Computed values

Nb2AsP (Imm2), neutral phosphorus on the arsenic site, +2% equibiaxial strain parallel to (001) ({001} of the underlying tetragonal lattice), 36-atom simulation cell, pure elements as reservoirs | SevenNet-0 (machine-learned potential) | formation energy E_f: -0.60 eV